Calculated properties

## bilayer of ZrSSe (Se-Zr-S from the bottom) on ZrSSe (S-Zr-Se from the bottom) in AbC BcA stacking, stacking listed bottom to top, anions in uppercase
r2SCAN+rVV10 results
remark: not checked against measurements
zone-center VBM energy with the top-side vacuum level set to zero: -6.166 eV
proportion of the valence-band-edge state localised in layer 1 from the bottom: 50 %
proportion of the valence-band-edge state localised in layer 2 from the bottom: 50 %
CBM energy at the M point referenced to the top-surface vacuum level: -5.205 eV
layer 1 character of the conduction-band minimum (bottom layer = 1): 50 %
layer 2 character of the conduction-band minimum (bottom layer = 1): 50 %

## In-Ga-Zn oxide (amorphous, 3:2:1 metal atomic ratio), H atom (of a hydroxyl; nearest O at 0.972 and 2.48 Å; its O has Ga at 2.04 Å (which has 5 O), In at 2.22 Å (6 O), In at 2.41 Å (6 O)) at interstitial H (charge +1; as a hydroxyl; nearest metals Ga at 2.5 Å, In at 2.6 Å, In at 2.8 Å, In at 3.1 Å and In at 3.3 Å)
HSE06 on r2SCAN geometries results
remark: such values missed their lab check, which had only other elements; a learned potential made the glass
²H quadrupole coupling constant C_Q: 0.282 MHz
asymmetry parameter η of the electric field gradient tensor: 0.04

## rutile SnO2 in P42/mnm, Ta on Sn's site next to Zn on Sn's site, charge 0, spin 1/2, about Cs symmetry, nucleus: Sn with 6 O at 2.01 to 2.08 Å, 4.7 Å from the atom with the most spin
PBEsol on HSE06 geometries results
remark: the isotropic part lacks core polarization
isotropic ¹¹⁹Sn hyperfine coupling constant A_iso: 32.7 MHz
anisotropic ¹¹⁹Sn hyperfine coupling constant b (A∥ = a + 2b): 0.39 MHz

## CF2 on unterminated Si(111)-(2×2) adatom/rest-atom surface, non-dissociative adsorption, θ = 0.65 nm⁻²
rev-vdW-DF2//r2SCAN+rVV10 results
remark: the same calculation in r2SCAN+rVV10 missed its lab check; the gap nearly closes, so it's sensitive to the cell and method; at best metastable, as a reacted form is lower in r2SCAN+rVV10
adsorption energy, defined as E(adsorbate/surface) − E(surface) − E(free adsorbate): -1.61 eV

## amorphous In-Ga-Zn oxide (In:Ga:Zn = 5:1:6), In atom (with a share of the trapped electrons; neighbours O at 2.10, 2.14 and 2.30 Å; nearest metal Zn at 2.93 Å; 1.77 Å from the defect) at an O vacancy (charge 0; the missing O was bonded to 1 In and 3 Zn; nearest metals In at 1.8 Å, Zn at 1.9 Å, Zn at 2.1 Å, Zn at 2.7 Å and Zn at 3.7 Å)
HSE06 on r2SCAN geometries results
remark: such values missed their lab check, which had only other elements; a learned potential made the glass; the sign means little, as η is near 1
¹¹⁵In quadrupole coupling C_Q (eQV_zz/h): -326 MHz
asymmetry parameter η of the electric field gradient tensor: 0.91

## In-Ga-Zn oxide (amorphous, 4:1:1 metal atomic ratio), Zn atom (bonded to 4 O; 3.07 Å from the defect) at interstitial H (charge +1; as a hydroxyl; nearest metals Ga at 2.7 Å, Ga at 2.7 Å, In at 2.8 Å, In at 2.8 Å and In at 3.0 Å)
LAK on r2SCAN geometries results
remark: such values missed their lab check; a learned potential made the glass
C_Q(⁶⁷Zn): 24.5 MHz

## MoH2Cp2 adsorbed on Si-terminated tetragonal MoSi2(112) precovered with 4.8 CH3 per nm², 1.65 nm² surface supercell
RPBE//rev-vdW-DF2 results
remark: the same calculation in rev-vdW-DF2 missed its lab check on clean surfaces; an adsorbed state may be short-lived; it binds differently on the clean surface
ΔΔE_ads vs. clean surface (positive = weaker binding): 0.39 eV

## hexagonal ZnO (P63mc) with P substituting for 2.78% of the Zn atoms (1.2×10²¹ cm⁻³), neutral dopant array, unrelaxed cell (undoped r2SCAN lattice), site symmetry m, SOC off
HSE06 on r2SCAN geometries results
remark: this method missed its lab check; another form is close in energy, and other methods may prefer it
optical band gap widening of the undoped host with the same number of electrons in the rigid-band model: 1.320 eV
optical effective mass m*_opt from rigidly filling the undoped host's conduction band with as many electrons: 0.447 m₀
unscreened plasmon energy of the undoped host at matched electron density in the rigid-band approximation (RBA): 1.90 eV

## a single Ge adatom on diamond(111), with one H on each top C atom
r2SCAN+rVV10 results
remark: not checked against measurements
E_ads (vs. isolated atom, negative = bound): -0.516 eV

## TaSi2 in P6_222, hexagonal, tantalum-site niobium, Δμi ≤ 0 and vacancy E_f ≥ 0 as the only bounds on the rich limits, no limits from other compounds
PBEsol on r2SCAN geometries results
remark: not checked against measurements
defect formation energy of dissolved Nb, Ta-rich chemical potentials, bulk Nb reference: -0.24 eV
defect formation energy of dissolved Nb, Si-rich chemical potentials, bulk Nb reference: -1.99 eV

## reaction Ru(C6H6)(chd)* → Ru(cyclo[CCHCHCHCHCH])(chd)* + H* on Ru(0001), chd: 1,3-cyclohexadiene
harmonic transition-state theory on rev-vdW-DF2 results
remark: this method missed its lab check on barriers; an adsorbate's ring lies on the surface, and has nearly left its metal
log10 of the site-normalized backward rate constant in s⁻¹ at unit coverages, 300 °C: -14.5

## Mn substituting for Si at the Σ5 (310)[001] symmetric tilt grain boundary in fluorite CoSi2, 1.12 solute atoms per nm²
LDA + Landauer transport results
remark: the same calculation in r2SCAN missed its lab check on pure metals' clean boundaries; a lower structure may exist; what a magnetic solute adds depends strongly on the functional; may not be converged
spin-up RA product: 4.88 fΩ m²
RA_↓: 4.89 fΩ m²

## amorphous ternary oxide containing indium and gallium in a mole ratio of 2 to 1, O atom (neighbours Ga at 1.98 Å (which has 5 O), In at 2.11 Å (6 O), In at 2.16 Å (6 O), In at 2.19 Å (6 O)), quenched sample no. 5, free of defects
HSE06 ΔSCF on r2SCAN geometries results
remark: not checked against measurements; a learned potential made the glass
oxygen 1s core-level binding energy minus its mean value in the film without defects: 0.11 eV

## silicon-doped cubic BN (space group F-43m), 3.12% N-site substitution, 2.7×10²¹ cm⁻³, periodic impurity array (q = 0), undoped r2SCAN latt. params., site sym. 3m, w/o SOC
TASK on r2SCAN geometries results
remark: not checked against measurements; another form is close in energy, and other methods may prefer it; other states lie between the host-like edges
calculated doping-induced band gap change between the host-like band edges: 0.409 eV

## single titanium adatom at an A-type step, with its square microfacet, on Al(111)
RPBE results
remark: the same calculation in r2SCAN+rVV10 missed its lab check on barriers; the adatom is metastable, as it's lower once it enters or rearranges the surface
activation energy for adatom hopping on the upper terrace: 0.135 eV
diffusion barrier for hopping along the lower step edge: 0.344 eV
step-edge crossing barrier for a downward hop, referenced to the adatom at the upper edge: 0.872 eV
Ehrlich-Schwoebel (ES) barrier, hopping mechanism, as descent saddle minus terrace saddle: 0.628 eV
step-down diffusion barrier via atomic exchange, relative to the upper-edge site: 0.014 eV
ES barrier for descent by exchange, E_saddle(step) − E_saddle(terrace): -0.229 eV

## S on a Si site at the Si-terminated NiSi2(111)/N-terminated TiN(111) coincidence interface, solute replacing Si, d = 1.2 Å from the interface plane, solute density 1/0.88 nm⁻², coincidence cell 7:12, twist 10.9°, ε(TiN) = -2.8%, -2.8%
r²SCAN results
remark: not checked against measurements; an idealized interface, with no sites tried inside the TiN
solute binding energy relative to a substitutional site in bulk NiSi2, negative if bound: -0.74 eV

## hydroxylated α-cristobalite SiO2(101) (single silanols, 4.9 OH/nm²), band of the bend of OH bonded to Hf and Si (mixed with the Si-O stretch of OH bonded to Si; bend of OH bonded to Si; the higher in wavenumber of 2 such; 2 modes per cell) at the reacting site before the step Hf-O-H* + ZrCl4 → Hf-O-ZrCl3* + HCl (earlier: HfCl4 binds at O-H and loses Cl as HCl, then H2O replaces the grafted group's Cl with OH, releasing HCl (three times)), 1.6 nm² supercell
rev-vdW-DF2 results
remark: not checked against measurements
infrared intensity I⊥ (per cell, field perpendicular to the surface plane): 27 km/mol

## Ba/Ta co-substituted Pca2₁ Hf0.5Zr0.5O2 (Ba on 3.12% of cation sites, Ta on 6.25% of cation sites), zero stress, one Zr15Hf14Ta2BaO64 special quasirandom structure (SQS)
r2SCAN+rVV10 results
remark: not checked against measurements
calculated band gap (counting any defect levels): 3.85 eV

## the gas-phase silylation VCl4 + Si2Cl6 → V(SiCl3)Cl3 + SiCl4
ωB97X-D3(BJ) results
internuclear separation of the reacting V–Cl bond in the first reactant: 2.12 Å
MBO(V–Cl) for the reacting bond in the first reactant: 1.20
V Hirshfeld charge (first reactant): 0.34 e
d(Si–Si) of the reacting bond in the second reactant: 2.31 Å
Mayer bond order of the reactive silicon–silicon bond in reactant 2: 0.90
Hirshfeld partial charge on Si at the reaction site of the second reactant: 0.24 e

## substrate-free Hf0.5Zr0.5O2 film 5 cation layers thick, cut parallel to the (101) plane of the tetragonal P42/nmc crystal, indexed with a = 3.6 Å, b = 3.6 Å, c = 5.2 Å, alternating Hf/Zr layers, coverage of 4 HF per 45 Å² surface cell on each side
r2SCAN+rVV10 results
remark: not checked against measurements; it may have no barrier to the lower form; sensitive to the arrangement of H; only metastable
avg. F bond length (F CN = 3, higher-E_vac side): 2.31 Å
avg. F Bader charge (bound to 3 cations, higher-E_vac face): -0.78 e

## alpha-Al2O3 in R-3c, Ca on Al's site next to F on O's site, in its lowest form at each charge
HSE06 results
remark: not checked against measurements
trap level Et − Ev (0/2-): 7.67 eV
pressure dependence of the (0/-2) level above EV, d(ET − EV)/dP: 17 meV/GPa
shift per unit pressure of the (0/-2) trap depth measured from the conduction band edge, EC − ET: 34 meV/GPa

## Si-doped tetragonal Hf0.25Zr0.75O2 (P42/nmc) with 6.25% of the cation sites substituted, zero stress, one Zr23Hf7Si2O64 special quasirandom structure (SQS)
PBEsol results
remark: not checked against measurements
shortest pseudocubic lattice parameter: 5.043 Å
second-longest pseudocubic lattice parameter: 5.056 Å
longest pseudocubic axis: 5.189 Å

## initially bare Nb(110), after adsorbing 3.3 O per nm², 0.92 nm² cell
r2SCAN+rVV10 results
remark: this method missed its lab check on level shifts
work function: 4.39 eV
shift in work function (ΔΦ) caused by the surface modification: -0.30 eV

## H2O* → OH* + H* on Mo(321) precovered with 1.2 C6H6/nm², 1.67 nm² surface supercell
rev-vdW-DF2 results
remark: this method missed its lab check on clean surfaces' barriers; the clean surface's cell may differ in width
coverage-induced shift of the transition-state energy from its clean-surface value, both relative to the gas phase: 0.04 eV

## W self-diffusion along the coherent interface of W(001) with TiN(001), matched at 1:1 surface cells, rotated by 0°, TiN strained by 5.9% and 5.9%
RPBE results
remark: the same calculation in r2SCAN missed its lab check; an idealized interface
vacancy formation energy Ev^f (W): 2.77 eV
energy of formation of a W self-interstitial: 7.01 eV

## TiSi2 in Cmcm, In migration by the vacancy mechanism, on Si's site, paired with a vacancy of Si, axes a < c < b, rich limits set by the pure elements or spontaneous vacancies, ignoring other compounds
r²SCAN results
remark: this method missed its lab check; diffusion in real samples may be far faster
activation energy of diffusion with equilibrium vacancies, Ti-rich: 0.72 eV
activation energy of diffusion with equilibrium vacancies, Si-rich: 1.43 eV

## gallium vacancy near the interface of Al2O3 with the As-terminated (001) surface of In0.5Ga0.5As, In0.5Ga0.5As side of interface 1 (upper As-terminated (001) face, against Al2O3), 5.4 Å deep, coordinated by 4 As
HSE06 results
remark: one site in one model; the defect moves or rebonds away from this site; this method missed its lab check
isotropic hyperfine coupling constant A_iso of the 75As nucleus with the most spin density, charge state 0: 682.3 MHz

## reaction Rh(Cp)* + O* → Rh* + cyclo[CH(O)CHCHCHCH]* on Rh(100)
harmonic transition-state theory on r2SCAN+rVV10//rev-vdW-DF2 results
remark: the same calculation in rev-vdW-DF2 missed its lab check on barriers
log10 of the site-normalized forward rate constant in s⁻¹ at unit coverages, 200 °C: -8.2
log10 of the site-normalized forward rate constant in s⁻¹ at unit coverages, 300 °C: -4.8
log10 of the site-normalized forward rate constant in s⁻¹ at unit coverages, 400 °C: -2.4
log10 of the site-normalized backward rate constant in s⁻¹ at unit coverages, 300 °C: 0.3

## pristine (010) facet of β-phase Ga2O3, C atom (in CH3; bonded to 3 H, and to Ga of the surface) of reacted AlMe2(OiPr) (split into C4H10AlO (on Ga and O) and CH3 (on Ga)), θ = 0.73 nm⁻²
r2SCAN+rVV10 results
remark: the surface is metastable, as it has a lower form; other products may be lower
internuclear distance of the carbon-hydrogen bond: 1.09 Å
adsorbate–surface C–Ga bond length: 1.94 Å
vertical position with respect to the top non-H surface atom prior to adsorption: 1.5 Å

## zinc-blende GaAs, titanium interstitial, charge +1, spin 3/2, about Td symmetry, nucleus: Ga with 4 As at 2.45 to 2.46 Å, 6.21 Å from the atom with the most spin, mean of 12 alike
DD-PBE0 on HSE06 geometries results
site spin magnetisation (Voronoi-cell integration): 0.002 electrons

## In-Ga-Zn oxide (amorphous, 3:1:2 metal atomic ratio), H atom (neighbours Ga at 1.65 Å (which has 4 O), In at 2.38 Å (3 O); nearest O at 2.71 and 2.73 Å) at an O vacancy holding one H (charge 0; as H on metal; the missing O was bonded to 2 In and 1 Ga; nearest metals Ga at 1.8 Å, In at 2.4 Å, In at 2.5 Å, Ga at 3.1 Å and Zn at 3.2 Å)
r²SCAN results
remark: not checked against measurements; a learned potential made the glass; it may ionize in a larger cell; this form is never the stable one in HSE06
¹H Fermi contact hyperfine coupling: 104 MHz
smallest-magnitude principal value of the ¹H hyperfine tensor: 99.0 MHz
¹H HFCC (intermediate-magnitude principal component): 101 MHz
¹H hyperfine coupling tensor principal component (largest in magnitude): 113 MHz

## interstitial Mo in amorphous ZrSiO4, defect charge +4, EF at mid-gap, mean over cells (lowest-energy site in each)
HSE06 on r2SCAN geometries results
remark: not checked against measurements; a learned potential made the glass
formation energy with μ_Mo set to the energy of an isolated Mo atom: -4.36 eV